First-principles data

formula, symmetry, system, functional, result
Rh2Co3, Fmmm, at 10 GPa, GGA-PBEsol, maximum distance from Co to its first-shell neighbors 3.009 Å; volume change -3.755 %
Co2C, Pnnm, -2.25% [100] uniaxial strain, r²SCAN, maximum distance from Co to its first-shell neighbors 1.891 Å; average strain perpendicular to the loading direction 0.811 %
Ti3MoCo2Si3, Amm2, (001) in-plane biaxial strain of -1%, r²SCAN, maximum distance from Co to its first-shell neighbors 2.406 Å; strain perpendicular to the (001) plane 0.717 %
CoNiCu4Al4, Cm, -1% uniaxial strain along [001], r²SCAN, maximum distance from Co to its first-shell neighbors 2.702 Å; average strain perpendicular to the loading direction 0.298 %
ScCoTiSi2, C2/m, (100) in-plane biaxial strain of +1%, r²SCAN, maximum distance from Co to its first-shell neighbors 2.348 Å; strain perpendicular to the (100) plane -0.670 %
HfCoGe, Pnma, (001) in-plane biaxial strain of +1.2%, r²SCAN, maximum distance from Co to its first-shell neighbors 2.460 Å; strain perpendicular to the (001) plane -1.046 %
FeCo2B, Pnma, (100) in-plane biaxial strain of -0.5%, GGA-PBEsol, maximum distance from Co to its first-shell neighbors 2.033 Å; strain perpendicular to the (100) plane 0.728 %
MoCoNi2Si5, Imm2, (100) in-plane biaxial strain of +1%, r²SCAN, maximum distance from Co to its first-shell neighbors 2.406 Å; strain perpendicular to the (100) plane -0.727 %
HfCoSi, Pnma, -2% biaxial strain in the (010) plane, r²SCAN, maximum distance from Co to its first-shell neighbors 2.400 Å; strain perpendicular to the (010) plane 1.712 %
TaCoTe2, P21/c, at 6 gigapascals, r2SCAN+D3(BJ), maximum distance from Co to its first-shell neighbors 2.830 Å; volume change -9.927 %
Mn2CoS2O4, Cm, -1.6% [010] uniaxial strain, r2SCAN+rVV10, maximum distance from Co to its first-shell neighbors 1.901 Å; average strain perpendicular to the loading direction 0.436 %
CoGaGe, Pnma, (001) in-plane biaxial strain of -0.75%, r²SCAN, maximum distance from Co to its first-shell neighbors 2.656 Å; strain perpendicular to the (001) plane 0.727 %